DFT results

With r2SCAN+D3(BJ)-ATM, we obtain for a sheet of YSbTe2Se (remark: doubtful) an electron affinity of 4.84 eV.

Calculations on a sheet of In6TeS5 (-1.5% uniaxial strain along a shortest lattice vector) with HSE06@PBE (remark: doubtful) yield an electron affinity of 4.02 eV.

With r²SCAN, we obtain for a sheet of PtS₂ an electron affinity of 4.60 eV.

With PW91, we obtain for a sheet of ordered In₀.₅Ga₀.₅S (+1.5% biaxial strain in its plane) (remark: doubtful) an electron affinity of 4.56 eV.

With PBE, we obtain for a sheet of MnPS3 (remark: not the ground state) an electron affinity of 4.89 eV.

With RPBE, we obtain for a sheet of CrI3 an electron affinity of 4.50 eV.

Calculations on a sheet of In2NCl with PW91 yield an electron affinity of 4.74 eV.

With HSE06, we obtain for a sheet of AgI an electron affinity of 3.29 eV.

Calculations on a sheet of MoO₃ (+1% biaxial strain in its plane) with TPSS yield an electron affinity of 6.71 eV.

With rev-vdW-DF2, we obtain for a sheet of PdPtS₄ (-1.5% biaxial strain in its plane) an electron affinity of 4.98 eV.

With revPBE+SOC, we obtain for a sheet of SbP (remark: doubtful) an electron affinity of 3.71 eV.

Calculations on a sheet of VSSe with PBE+U (remark: doubtful) yield an electron affinity of 6.23 eV.

With HSE06, we obtain for a sheet of ordered W₀.₅Mo₀.₅S₂ (+2% biaxial strain in its plane) an electron affinity of 4.47 eV.

Calculations on a sheet of PbO (+2.4% uniaxial strain in its plane, at right angles to a shortest lattice vector, other dimensions held) with HSE03 yield an electron affinity of 1.76 eV.

With PBE, we obtain for a sheet of BiGe2SbS5 (+1.5% biaxial strain in its plane) (remark: doubtful) an electron affinity of 5.19 eV.

Calculations on a sheet of SnSb2Te4 with HSE06 yield an electron affinity of 4.29 eV.

Calculations on a sheet of SnBr₂ with LDA yield an electron affinity of 4.37 eV.

With LDA, we obtain for a sheet of GeSSe (on the lattice of SnSSe) an electron affinity of 6.15 eV.

With PBE, we obtain for a sheet of ordered GeS₁.₅Se₀.₅ (on the lattice of Sn2S3Se) (remark: doubtful) an electron affinity of 6.19 eV.

Calculations on a sheet of InGaSSe with HSE06@PBE yield an electron affinity of 3.89 eV.

Calculations on a sheet of InS (on the lattice of InSe) with PBE yield an electron affinity of 3.91 eV.

Calculations on a sheet of GeBiSbTe₄ with PBE yield an electron affinity of 4.17 eV.

With HSE06, we obtain for a sheet of InScS₃ (remark: doubtful) an electron affinity of 3.79 eV.

With PBE, we obtain for a sheet of Ge₂NCl an electron affinity of 4.04 eV.

With BLYP, we obtain for a sheet of GaIn₅Se₆ (+2% biaxial strain in its plane) an electron affinity of 4.20 eV.

With r²SCAN, we obtain for a sheet of MoSeTe an electron affinity of 3.98 eV.

With WC, we obtain for a sheet of HfSe₃ an electron affinity of 5.17 eV.

Calculations on a sheet of LuNaAsCl with PBEsol (remark: doubtful) yield an electron affinity of 4.13 eV.

Calculations on a sheet of ordered MoS₁.₅Se₀.₅ with PBEsol (remark: doubtful) yield an electron affinity of 5.31 eV.

Calculations on a sheet of MoS₂ (+3% uniaxial strain along a shortest lattice vector, other dimensions held) with HSE06 yield an electron affinity of 4.51 eV.

Calculations on a sheet of ordered MoS₀.₅Se₁.₅ with PBEsol (remark: doubtful) yield an electron affinity of 4.06 eV.

Calculations on a sheet of ordered In₀.₅Ga₀.₅Se (+0.8% uniaxial strain along a shortest lattice vector) with PBEsol (remark: doubtful) yield an electron affinity of 4.55 eV.